Calculated properties

| crystal | symmetry | functional | density of states within about 0.2 eV of the Fermi level [states/eV per atom] |
|---|---|---|---|
| Y-Au-Ga compound YAu<sub>2</sub>Ga<sub>2</sub> | P4/nmm, #129 | GGA-PBEsol | 0.483 |